Simulation summary

Task: estimate the LDA result for a nanosheet of ZrTaMo2Se8.
Answer: DOS within ~0.2 eV of EF 0.696 states/eV per atom

Task: estimate the PET-OMAD-S+D3(BJ) (machine-learned potential) result for Al3PAsSb (space group P3m1) (+1% [11-20] uniaxial strain).
Answer: V/N 23 Å³/atom